Simulation summary

compound; case; method; remark; result
Si(100)-(2×1), with one H on each dimer atom; etch step Cl2(g) → Cl (on a further Si) + Cl (on the site's own Si and its neighbour Si), with the surface's Si-Si (the named bond) parted (the first reaction of Cl2 near the Si-Si dimer bond of (*Si)2(*SiH)SiCl), 1.18 nm² cell; transition-state theory on rev-vdW-DF2//r²SCAN+rVV10; "r2SCAN+rVV10 missed its lab check on barriers; another bond may react more easily"; "log10 of the rate of crossing the barrier in s⁻¹ (from the gas at 1 Torr, per free site, 25 °C) 1.5; log10 of the rate of crossing the barrier in s⁻¹ (from the gas at 1 Torr, per free site, 250 °C) 2.0; log10 of the rate of crossing the barrier in s⁻¹ (from the gas at 1 Torr, per free site, 600 °C) 2.5; log10 of the rate constant of crossing the barrier in s⁻¹ (from the adsorbed state, 25 °C) 7.0; log10 of the rate constant of crossing the barrier in s⁻¹ (from the adsorbed state, 250 °C) 9.2; log10 of the rate constant of crossing the barrier in s⁻¹ (from the adsorbed state, 600 °C) 10.4"
α-cristobalite SiO₂(101) slab terminated by 4.9 single Si–OH groups per nm² of surface; "etch step (*O)2ZrF2 + HCl(g) → (*O)ZrClF2···*OH (HCl adding across the Zr-O back bond; once the site has reacted with 1 HF; Zr in place of the reacting Si atom; the site also has a dative bond to *OH), lateral cell size: 1.63 nm²"; transition-state theory on rev-vdW-DF2//r²SCAN+rVV10; r2SCAN+rVV10 missed its lab check on barriers; "log10 of the rate of crossing the barrier in s⁻¹ (from the gas at 1 Torr, per free site, 250 °C) 4.5; log10 of the rate of crossing the barrier in s⁻¹ (from the gas at 1 Torr, per free site, 600 °C) 3.8; log10 of the rate constant of crossing the barrier in s⁻¹ (from the adsorbed state, 25 °C) 10.1; log10 of the rate constant of crossing the barrier in s⁻¹ (from the adsorbed state, 250 °C) 11.2; log10 of the rate constant of crossing the barrier in s⁻¹ (from the adsorbed state, 600 °C) 11.7"